Calculated properties

The reaction O-SiHMe2* + H → O-SiMe2* + H2 (hydrogen abstraction by a radical; following O-H* + SiH2Me2 → O-SiHMe2* + H2; the grafted Si is bonded to one O of the surface) on SiO$_{2}$(101) (α-cristobalite, 4.9 single silanols/nm²) (cell area 1.63 nm²) was studied in HSE06-D3(BJ)//r²SCAN+rVV10 (remark: not checked against measurements), where its reaction energy (from the separated reactants to the separated products) equals -0.44 eV, its reaction energy (from the separated reactants to the adsorbed products, before desorption) equals -0.49 eV and its desorption energy of the gaseous product equals 0.05 eV. The reaction N-H* + Hf(NO3)4 → N-Hf(NO3)3* + HNO3 on amorphous Si3N4 with 4.3 NH2 and 4.3 NH per nm² (1.16 nm² cell) was studied in rev-vdW-DF2//r²SCAN+rVV10 (remark: not checked against measurements; its edge-sharing tetrahedra may be unusually reactive; one patch of a glass that a learned potential made; the slab has a lower form), where its reaction energy (from the separated reactants to the adsorbed products) equals -0.64 eV, its reaction energy (from the separated reactants to the separated products) equals -0.24 eV and its desorption energy of the gaseous product equals 0.40 eV. Within r²SCAN+rVV10//rev-vdW-DF2, the fragmentation of adsorbed CH$_{2}$C(C)CH into CH$_{2}$CC and CH adspecies on Si-terminated t-MoSi$_{2}$(112) (remark: not checked against measurements; the surface itself rearranges) is found to have a reaction energy (each species adsorbed separately) of 0.52 eV. Within RPBE//rev-vdW-DF2, the reaction Al(CH2CHCH2)(CH3)2* → Al(CH2CHCH2)(CH3)* + CH3* on Al/Ir-terminated IrAl(110) (remark: this method puts whole depositions too far uphill) is found to have a reaction energy (each species adsorbed separately) of -0.27 eV. the reaction Ti(CH3CH(CH3)O)(NH2)* + H* → Ti(NH2)* + CH3CH(CH3)OH* on N/Ti-terminated TiN(100) was studied in optB88-vdW//rev-vdW-DF2 (remark: this method puts whole depositions too far uphill), where its reaction energy (each species adsorbed separately) equals 2.16 eV. Within RPBE//r²SCAN+rVV10, the reaction BuSH → SBu* + H* (by S-H scission; BuSH = butanethiol) on clean Mo(110) (surface cell area 1.12 nm²) (remark: not checked against measurements) is found to have a reaction energy (from the separated reactants to the adsorbed products) of -2.25 eV. Within RPBE//rev-vdW-DF2, the reaction Hf(N(CH3)2)4(NH)* → Hf(N(CH3)2)4* + NH* on Hf/N-terminated HfN(100) (remark: this method puts whole depositions too far uphill; the program warned about an electronic state) is found to have a reaction energy (each species adsorbed separately) of 1.50 eV. Within optB88-vdW//r²SCAN+rVV10, the reaction [C4H9S]* + HfCl4 → Cl* + [C4H9S]HfCl3 at a full inhibitor layer of butanethiol (bound by BuSH → C4H9S* + ½ H2; 5.4 per nm²), less one molecule per cell, on bare Pt(111) (1.67 nm² cell) (remark: not checked against measurements) is found to have a reaction energy (from the separated reactants to the separated products) of 0.89 eV. Within optB88-vdW//rev-vdW-DF2, the fragmentation of adsorbed CH$_{2}$C(CH)CH$_{2}$ into CH$_{2}$CCH$_{2}$ and CH adspecies on Si-terminated t-WSi$_{2}$(112) (remark: not checked against measurements; the surface itself rearranges) is found to have a reaction energy (each species adsorbed separately) of 0.15 eV. Within rev-vdW-DF2, *Mo(NH$_{2}$)F$_{5}$ + *H → *Mo(NH$_{2}$)F$_{4}$ + *HF over Mo/N-terminated β-phase Mo$_{2}$N(001) (remark: this method puts whole depositions too far uphill) is found to have a reaction energy (each species adsorbed separately) of -0.81 eV. Within RPBE//rev-vdW-DF2, scission of a ring bond in cyclo[CH(O)CHCHCHCH]*, yielding CHCHCHCHCHO*, on Co(0001) (remark: not checked against measurements) is found to have a reaction energy (each species adsorbed separately) of -0.14 eV. CH$_{3}$NHCH_ads → CH$_{3}$NHC_ads + H_ads on silicon-terminated CoSi$_{2}$(111) was studied in r²SCAN+rVV10//rev-vdW-DF2 (remark: not checked against measurements), where its reaction energy (each species adsorbed separately) equals -0.06 eV. the reaction Ru(Cp)* + H* → Ru* + CpH* on Ru(10-11) was studied in RPBE//rev-vdW-DF2 (remark: this method puts whole depositions too far uphill), where its reaction energy (each species adsorbed separately) equals 1.11 eV. The reaction O-H* + Ru(EtCp)2 → O-Ru(EtCp)* + EtCpH (Ru(EtCp)2 = bis(ethylcyclopentadienyl)ruthenium) at a full inhibitor layer of aniline (bound by aniline + OH* → C6H6N* + H2O; 3.6 per nm²) on w-CoO(0001) with a bridging OH density of 5.7 × 10¹⁴ cm⁻² (Co native oxide model) (surface cell area 1.40 nm²) was studied in HSE06-D3(BJ)//r²SCAN+rVV10 (remark: not checked against measurements; other bonds change too), where its reaction energy (from the separated reactants to the adsorbed products) equals 1.63 eV and its reaction energy (from the separated reactants to the separated products) equals 1.77 eV. the surface reaction CCHCHCCCO_ads → CCHCHCC_ads + CO_ads over Rh(211) was studied in r²SCAN+rVV10//rev-vdW-DF2 (remark: not checked against measurements; the slab's lower magnetic state isn't used), where its reaction energy (each species adsorbed separately) equals -1.20 eV. the Cl-transfer step from adsorbed WCl$_{2}$ to the W(110) surface, WCl$_{2}$* → WCl* + Cl* was studied in optB88-vdW//rev-vdW-DF2 (remark: this method puts whole depositions too far uphill), where its reaction energy (each species adsorbed separately) equals 0.09 eV. Within rev-vdW-DF2//r²SCAN+rVV10, the reaction MoCl5 → MoCl4* + Cl* on bare WC(0001), ending in W (0.88 nm² cell) (remark: not checked against measurements) is found to have a reaction energy (from the separated reactants to the adsorbed products, with the surface annealed) of -6.45 eV. Within r²SCAN+rVV10, the reaction O-[C6H11]* + Ru(EtCp)2 → O-Ru(EtCp)* + [C6H11]EtCp (Ru(EtCp)2 = bis(ethylcyclopentadienyl)ruthenium) at a full inhibitor layer of 3-hexyne (bound by hexyne + H* → C6H11*; 2.7 per nm²) on amorphous TiO$_{2}$ with 4.1×10¹⁴ OH/cm² (surface cell area 1.46 nm²) (remark: not checked against measurements; one patch of a glass that a learned potential made) is found to have a reaction energy (from the separated reactants to the adsorbed products) of 0.86 eV. the reaction Al(CH3CH(CH2)CH3)2I* → Al(CH3CH(CH2)CH3)I* + CH3CH(CH2)CH3* on Al-terminated Al3Ti(110) was studied in rev-vdW-DF2 (remark: this method puts whole depositions too far uphill), where its reaction energy (each species adsorbed separately) equals -0.29 eV. the reaction Al(dmap)I2* → AlI2* + dmap* on Al/Ni-terminated NiAl(110) (dmap: 1-dimethylamino-2-propoxide) was studied in optB88-vdW//rev-vdW-DF2 (remark: this method puts whole depositions too far uphill; a bond is so stretched that an adsorbate may be little more than its pieces), where its reaction energy (each species adsorbed separately) equals 0.45 eV. Within RPBE//rev-vdW-DF2, SiH* → H* + Si* on Co/Si-terminated CoSi(100) (remark: not checked against measurements) is found to have a reaction energy (each species adsorbed separately) of -0.05 eV. Within ωB97M-V//r²SCAN+rVV10 with a CCSD(T) cluster correction, the reaction H* + H* → H2(g) (recombinative desorption; both atoms leave one Ge atom) with both atoms from the first of two neighbouring top atoms that aren't dimerised (GeH-H and GeH-H) on H-covered Si(001)-2×1 (2.36 nm² cell) (remark: not checked against measurements) is found to have a reaction energy (to the separated products) of 1.17 eV and a reaction energy (to the adsorbed products, before desorption) of 1.34 eV. Within optB88-vdW//rev-vdW-DF2, the elementary step HCO* + * → CH* + O* on C54-TiSi$_{2}$(111) with Si termination (remark: not checked against measurements) is found to have a reaction energy (each species adsorbed separately) of -1.31 eV. the H-transfer step from adsorbed CH$_{3}$C to the Ir(111) surface, CH$_{3}$C* → CH$_{2}$C* + H* was studied in RPBE//rev-vdW-DF2 (remark: not checked against measurements), where its reaction energy (each species adsorbed separately) equals 0.36 eV.